First-principles data

gaseous MoCl2(CO), name: carbonyldichloromolybdenum / ωB97M-V//ωB97X-D3(BJ) / Mo 4d contribution to the orbital occupied by the extra electron at the optimized anion geometry: 63 % / C 2p contribution to the orbital occupied by the extra electron at the optimized anion geometry: 18 % / O 2p contribution to the orbital occupied by the extra electron at the optimized anion geometry: 16 % / RMS orbital radius of the additional electron in the relaxed negative ion: 1.6 Å
gaseous Mo(NtBu)2(NMe2), name: bis(tert-butylimido)(dimethylamido)molybdenum / ωB97M-V//ωB97X-D3(BJ) / Mo 4d contribution to the orbital occupied by the extra electron at the optimized anion geometry: 67 % / Mo 5s contribution to the orbital occupied by the extra electron at the optimized anion geometry: 28 % / RMS orbital radius of the additional electron in the relaxed negative ion: 1.6 Å
gaseous MoCpCl2, name: dichloro(cyclopentadienyl)molybdenum / ωB97M-V//ωB97X-D3(BJ) / Mo 4d contribution to the orbital occupied by the extra electron at the optimized anion geometry: 76 % / C 2p contribution to the orbital occupied by the extra electron at the optimized anion geometry: 12 % / Mo 5s contribution to the orbital occupied by the extra electron at the optimized anion geometry: 8 % / RMS orbital radius of the additional electron in the relaxed negative ion: 1.6 Å
gaseous MoH2F3, name: trifluorodihydridomolybdenum / ωB97M-V//ωB97X-D3(BJ) / Mo 4d contribution to the orbital occupied by the extra electron at the optimized anion geometry: 77 % / F 2p contribution to the orbital occupied by the extra electron at the optimized anion geometry: 18 % / fraction of the relaxed anion's excess-electron orbital outside the occupied free-atom shells: 4 % / RMS orbital radius of the additional electron in the relaxed negative ion: 1.2 Å
gaseous Mo(iPrCp)H2, name: dihydrido(isopropylcyclopentadienyl)molybdenum / ωB97M-V//ωB97X-D3(BJ) (remark: a ground state's spin is unsure) / Mo 4d contribution to the orbital occupied by the extra electron at the optimized anion geometry: 70 % / C 2p contribution to the orbital occupied by the extra electron at the optimized anion geometry: 25 % / fraction of the relaxed anion's excess-electron orbital outside the occupied free-atom shells: 4 % / RMS orbital radius of the additional electron in the relaxed negative ion: 1.8 Å
gaseous MoHF4, name: tetrafluorohydridomolybdenum / ωB97M-V//ωB97X-D3(BJ) / Mo 4d contribution to the orbital occupied by the extra electron at the optimized anion geometry: 76 % / F 2p contribution to the orbital occupied by the extra electron at the optimized anion geometry: 20 % / fraction of the relaxed anion's excess-electron orbital outside the occupied free-atom shells: 4 % / RMS orbital radius of the additional electron in the relaxed negative ion: 1.2 Å
gaseous MoCl4, name: molybdenum tetrachloride / ωB97M-V//ωB97X-D3(BJ) / Mo 4d contribution to the orbital occupied by the extra electron at the optimized anion geometry: 67 % / Cl 3p contribution to the orbital occupied by the extra electron at the optimized anion geometry: 28 % / RMS orbital radius of the additional electron in the relaxed negative ion: 1.7 Å
gaseous MoCl2I, name: dichloroiodomolybdenum / ωB97M-V//ωB97X-D3(BJ) / Mo 4d contribution to the orbital occupied by the extra electron at the optimized anion geometry: 64 % / Cl 3p contribution to the orbital occupied by the extra electron at the optimized anion geometry: 20 % / I 5p contribution to the orbital occupied by the extra electron at the optimized anion geometry: 12 % / RMS orbital radius of the additional electron in the relaxed negative ion: 1.9 Å
gaseous Mo(NtBu)2Cl2, name: bis(tert-butylimido)dichloromolybdenum / ωB97M-V//ωB97X-D3(BJ) / Mo 4d contribution to the orbital occupied by the extra electron at the optimized anion geometry: 63 % / Cl 3p contribution to the orbital occupied by the extra electron at the optimized anion geometry: 16 % / N 2p contribution to the orbital occupied by the extra electron at the optimized anion geometry: 10 % / fraction of the relaxed anion's excess-electron orbital outside the occupied free-atom shells: 6 % / RMS orbital radius of the additional electron in the relaxed negative ion: 1.7 Å
gaseous MoOF3, name: trifluorooxomolybdenum / ωB97M-V//ωB97X-D3(BJ) / Mo 4d contribution to the orbital occupied by the extra electron at the optimized anion geometry: 64 % / F 2p contribution to the orbital occupied by the extra electron at the optimized anion geometry: 13 % / O 2p contribution to the orbital occupied by the extra electron at the optimized anion geometry: 10 % / Mo 5s contribution to the orbital occupied by the extra electron at the optimized anion geometry: 8 % / fraction of the relaxed anion's excess-electron orbital outside the occupied free-atom shells: 5 % / RMS orbital radius of the additional electron in the relaxed negative ion: 1.4 Å
gaseous MoCl5(OMe2), name: pentachloro(dimethyl ether)molybdenum / ωB97M-V//ωB97X-D3(BJ) / Mo 4d contribution to the orbital occupied by the extra electron at the optimized anion geometry: 65 % / Cl 3p contribution to the orbital occupied by the extra electron at the optimized anion geometry: 32 % / RMS orbital radius of the additional electron in the relaxed negative ion: 1.7 Å
gaseous MoCpCl(CO)3, name: tricarbonylchloro(cyclopentadienyl)molybdenum / ωB97M-V//ωB97X-D3(BJ) / Mo 4d contribution to the orbital occupied by the extra electron at the optimized anion geometry: 36 % / C 2p contribution to the orbital occupied by the extra electron at the optimized anion geometry: 32 % / Cl 3p contribution to the orbital occupied by the extra electron at the optimized anion geometry: 14 % / O 2p contribution to the orbital occupied by the extra electron at the optimized anion geometry: 11 % / RMS orbital radius of the additional electron in the relaxed negative ion: 2.3 Å